Computed values

Hf2CuSi2 (C2/m), (001) slab
functional: r2SCAN
workfunction: 4.81 eV

ZrRhSi (Pnma), (112) slab
functional: r2SCAN
workfunction: 4.19 eV

La4Bi3Te (I4/mmm), (100) slab
functional: r²SCAN+rVV10
workfunction: 3.30 eV

YMoN2 (P6_3/mmc), (10-10) slab
functional: r2SCAN
workfunction: 3.77 eV

Ni3Si4 (R-3m), (10-14) surface, no spin
functional: r2SCAN
workfunction: 4.80 eV

Ti3ON3 (I-43m), (310) slab
functional: r2SCAN
workfunction: 3.77 eV

TiAl2 (Cmmm), (100) slab
functional: r2SCAN
workfunction: 4.24 eV

NiV9O15 (P-1), (021) surface
functional: r2SCAN
workfunction: 3.90 eV

SrCu9Si4 (I4/mcm), (001) slab
functional: r2SCAN
workfunction: 3.15 eV

Cu3Ge (Pm-3m), (111) slab
functional: r2SCAN
workfunction: 4.80 eV
experiment: Cu3Ge (ε1 (orthorhombic), Pmmn): work function = 4.47 eV (film, epitaxial on c-plane sapphire, twinned, average over surface, KPFM)

Zr4N5 (C2/m), (001) slab
functional: r2SCAN
workfunction: 3.36 eV

Zr2PSe2 (R-3m), (0001) surface
functional: r²SCAN+D4
workfunction: 5.43 eV

MnCoB (Fmmm), (103) slab
functional: r2SCAN
workfunction: 4.66 eV

YbMo6S8 (R-3), (10-10) slab
functional: r2SCAN
workfunction: 5.15 eV

ordered RhIn0.75Ga0.25 (P4/mmm), (104) slab
functional: r2SCAN
workfunction: 4.73 eV

KPt2In2 (I4/mmm), (001) slab
functional: r²SCAN+rVV10
workfunction: 2.51 eV